Formula	Space group	Case	Method	Remark	Heat of formation [eV atom⁻¹]	expt.
orthorhombic Pb2SSe	No. 59	-	MACE-MPA-0 (machine-learned potential)	-	-0.56	-
tetragonal ZrHfLaLiO6	No. 82	-	RPBE	-	-3.09	-
In4AlP2As3	C2	-	PET-MAD-S 1.6 (machine-learned potential)	-	-0.43	-
monoclinic V4Mn3SrO12	No. 12	-	PBE+U	-	-2.45	-
layered hexagonal AlN	P63/mmc	started as P63/mmc	PET-OMat-S (machine-learned potential)	-	-1.35	AlN (hexagonal, P63mc): formation enthalpy = -1.65 eV/atom (298.15 K)
anatase HfO2	I41/amd	-	MS2	-	-3.49	HfO2 (monoclinic, P21/c): formation enthalpy = -1144.7 kJ/mol, or -3.9547 eV/atom (298 K)
iridarsenite (iridium diarsenide)	-	-	LDA	doubtful: it includes the strain energy of another functional's geometry	-0.49	-
orthorhombic MnNa4K2O5	No. 63	-	PBE+U	-	-1.56	-